DFT results

WC gives the (100) surface of Zr2AuAl2 [P4/mbm] (13.1 Å film) a density of states within about 0.2 eV of the Fermi level of 0.595 states/eV per atom.
HSE06 gives tetragonal NbW6Mo [No. 123] a density of states within about 0.4 eV of the Fermi level of 0.316 states/eV per atom.
B1WC predicts that a neutral S vacancy (site 6 of 6) in Cd7HgS6Te2 [P3m1] (48-atom cell) has a theoretical widest gap near the Fermi level of 0.865 eV and a theoretical gap between filled and empty levels of 0.865 eV.
PBEsol gives a neutral Sb-on-Mn antisite in Mn2Ni9Sb [P4/mmm] (48-atom cell) a density of states within about 0.4 eV of the Fermi level of 0.958 states/eV per atom, a spin polarisation near the Fermi level of 9.53 %, a net spin moment of the cell of 32.98 μB and a largest spin moment on one atom of 3.176 μB.
MACE-MPA-0 (machine-learned potential) predicts that an Au atom occupying a Ni lattice site in tetragonal Y2PtNiC [No. 123] (1 out of 6) has a substitution energy of 1.32 eV.
r²SCAN gives the (100) surface of Ba2CrO3F [P4/nmm] (7.9 Å film) a magnetic moment of 0.43 μB per atom.
rev-vdW-DF2 predicts that a neutral Te-on-S antisite in La8AsTe4S3 [R-3m] (32-atom cell, from the pure elements) (remark: doubtful: it includes the strain energy of another functional's geometry) has a formation energy of 1.71 eV.
HSE06 gives a (001) slab of orthorhombic Rb2CdO2 [No. 60] (9.4 Å thick film) a theoretical smallest direct gap of 2.380 eV.
LDA gives chalcopyrite zinc tin diarsenide a theoretical gap between filled and empty levels of 0.026 eV.
r²SCAN gives a Si atom occupying a Ga lattice site (site 3 of 4) in monoclinic InGa4N5 [No. 8] (1 out of 12) a lattice constant a of 10.77 Å, a lattice constant b of 3.234 Å, a lattice constant c of 7.957 Å, a mean distance from the doped site to its 4 nearest neighbours of 1.783 Å and a change in volume per atom of -0.503 %.
TM gives Pb substituting for Sn (site 1 of 2) in Cd3Sn4HgTe8 [C2/m] (1 in 8) a density of states within about 0.4 eV of the Fermi level of 0.300 states/eV per atom.
PBEsol gives a S atom occupying a Br lattice site (2-fold site) in orthorhombic InCdBr3 [No. 62] (1 out of 24) a net spin moment of the cell of 1 μB and a largest spin moment on one atom of 0.237 μB.
PET-OMat-S (machine-learned potential) gives orthorhombic BeHgS2 [No. 31] a lowest optical phonon at the zone centre (negative if imaginary) of 29.47 cm⁻¹.
HSE06 predicts that a (010) slab of monoclinic RbVCl6 [No. 12] (13.8 Å thick film) has an electron affinity of 6.11 eV.
HSE06 predicts that the (110) surface of TaAu2Cu [P4/mmm] (8.2 Å film) has a theoretical band gap of 0.00 eV.
vdW-DF-cx predicts that a (110) slab of tetragonal Ru2PtCuAl2 [No. 123] (6.4 Å thick film) has a density of states within about 0.2 eV of the Fermi level of 1.085 states/eV per atom.